Simulation summary

Crystal & Symmetry & Method & Result \\
\hline
Pd5PtAg4 & P4/mmm & DFT-r2SCAN & states at Fermi level with spin-orbit coupling 0.64 per eV per atom \\
PrNdH2I4 & P-6m2 & r2SCAN+rVV10 & distance to the next valence band 0.23 eV \\